First-principles data

Formula  Space group  System  Method  Result
YScO3  R-3  (10-11) surface, 9.1 Å film  HSE06 hybrid DFT  IP 5.43 eV
delta-Al3Ni2  -  -  DFT-LDA  density of states within about 0.4 eV of the Fermi energy 0.289 states/eV per atom